DFT results

According to r²SCAN+rVV10, one HCl molecule in amorphous SiO2 of low density (at one cell's bottleneck, in a ring of 8 Si and 8 O atoms, centred 2.35 Å from the nearest atom of the undisturbed glass, closest contact H to O 1.83 Å, at the transition state) (remark: the glass is a bond-switching model; the top is approximate, as no saddle converged) has a harmonic vibrational frequency of the guest's highest mode with the glass atoms frozen of 2730 cm-1, a 2nd highest harmonic frequency of the guest (host atoms fixed) of 580 cm-1, a rigid-host harmonic frequency ω of guest mode 3 (in descending order of frequency) of 360 cm-1, a 4th highest harmonic frequency from the guest-only partial Hessian of 220 cm-1 and a 5th highest harmonic frequency from the guest-only partial Hessian of 160 cm-1.
According to transition-state theory on rev-vdW-DF2//r²SCAN+rVV10, the reaction Si-H* + MoCl5 → Si-MoCl4* + HCl at a full inhibitor layer of butylphosphonic acid (bound by BuPO3H2 + H* → PC4H10O3* + H2; 5.1 per nm²) on dimerized Si(100)-(2×1) surface saturated with one H atom per dimer atom (1.18 nm² cell, gas at 10 Pa) (remark: not checked against measurements; a surface atom is drawn up, over an unknown barrier; from a constrained structure, not a true saddle; its electronic state is in doubt; other bonds change too; with estimated vibrations) has a common logarithm of the forward reaction rate coefficient (per second, from the adsorbed state) at 400 °C of -17.6.
At the binary-encounter-Bethe (BEB) theory on Hartree-Fock orbitals with an ωB97M-V threshold level, gaseous GeH2(thf) (name: dihydrido(tetrahydrofuran)germanium) (remark: not checked against measurements) shows a maximum total electron ionization cross section σ_max of 15.7 Å² and an electron energy at the peak of the ionisation cross section of 70 eV.
At the ωB97M-V//ωB97X-D3(BJ) level, the metathesis reaction TaBr5 + AlH3 → TaHBr4 + AlH2Br in the gas phase (remark: not checked against measurements) shows a ΔrH(298 K) of -54.0 kJ/mol, a reaction Gibbs free energy (T = 100 °C, p = 1 bar) of -65.0 kJ/mol, a reaction Gibbs free energy (T = 200 °C, p = 1 bar) of -68.1 kJ/mol, a reaction Gibbs free energy (T = 300 °C, p = 1 bar) of -71.1 kJ/mol and a reaction Gibbs free energy (T = 400 °C, p = 1 bar) of -74.2 kJ/mol.
At the PBEsol + Boltzmann transport with a constant mean free path level, As2Hf3 in Pnma, no. 62 (r2SCAN structure, axes b < c < a) (remark: the same calculation in r2SCAN missed its lab check) shows an ordinary Hall coefficient R0 at 295 K in a weak field parallel to a (negative for electron-like carriers) of -5.02 ×10⁻¹⁰ m³/C, a weak-field ordinary Hall coefficient at 295 K with the magnetic field along the b axis of -17.6 ×10⁻¹⁰ m³/C, an ordinary weak-field Hall coefficient at 295 K with the field along the c axis (negative for electron-like carriers) of 0.574 ×10⁻¹⁰ m³/C and an ordinary Hall effect (OHE) coefficient averaged over orientations at 295 K (weak field, negative for electrons) of -7.34 ×10⁻¹⁰ m³/C.
At the r2SCAN meta-GGA level, an O atom (bonded to 3 Ga; 3.17 Å from the defect) at interstitial H (charge -1; as a hydroxyl; nearest metals Ga at 2.4 Å, Zn at 2.4 Å, Ga at 2.7 Å, Ga at 2.8 Å and Ga at 2.8 Å) in a-Ga-Zn-O (cation ratio Ga:Zn = 1:1) (remark: not checked against measurements; a learned potential made the glass; metals trap two of the electrons, and in HSE06 such forms are almost never as stable as charge +1; includes a lasting rearrangement of the glass; without the cell's charged background, about 0.2 eV higher per unit of positive charge; with the core hole its sign may differ) shows an initial-state O 1s core-level binding energy shift relative to the O average in the defect-free film of 0.61 eV and a ΔEB(O 1s, initial state) with respect to the same site in the defect-free cell of -0.05 eV.
According to ωB97M-V//PBE0-D3(BJ), the gas-phase reaction BH2N(C(CH3)(NCH3))(CH3) → BH2N(C(CH3)(N))(CH3) + CH3 (remark: not checked against measurements) has a ΔrH(298 K) of 316.7 kJ/mol.
At the HSE06 on r²SCAN+rVV10 geometries level, 3L MoS2 (AbA CaC AbA) (sites lettered from the bottom, anions in capitals) (remark: not checked against measurements) shows a wavefunction weight on layer 2 from the bottom at the conduction band edge Ec of 100 % and a wavefunction weight on layer 3 from the bottom at the conduction band edge Ec of 0.00 %.
At the DFT (PBEsol) level, Co at the Σ11 (113)[1-10] symmetric tilt grain boundary in fcc Ir (substituting for Ir, 1.17 solute atoms per nm²) shows a magnetic moment at the Co solute site of 1.36 μ_B.
At the ωB97M-V//r²SCAN+rVV10 level, TaI5 on hydroxylated α-Al2O3(0001) with 15.3 bridging OH per nm² (coverage 0.73 per nm², intact) (remark: not checked against measurements; a bond of the surface opens) shows an adsorption energy, defined as E(adsorbate/surface) − E(surface) − E(free adsorbate) of -1.77 eV.
At the B2GP-PLYP-D3(BJ)//ωB97X-D3(BJ) level, gaseous Si(iPr)3 (name: triisopropylsilicon) shows an AEA of 0.97 eV.
At the RPBE//PBE0-D3(BJ) level, the gas-phase reaction SiBr3CH3 → SiBr3 + CH3 (remark: not checked against measurements) shows a ΔrH(298 K) of 319.8 kJ/mol.